When Ni on a Si site at the Si-terminated NiSi2(111)/N-terminated TiN(111) coincidence interface (TiN strained -2.8% and -2.8% to fit a 7:12 surface-cell match at 10.9°, antisite density one per 0.88 nm²) is calculated with PBEsol (remark: the same calculation in r2SCAN missed its lab check; an idealized interface, with no sites tried inside the TiN; the conductor would break within itself first; the fracture surfaces are metastable), the per-antisite change in the ideal work of separation (Rice–Wang), NiSi2 fracture surface, negative if embrittling is -0.69 eV.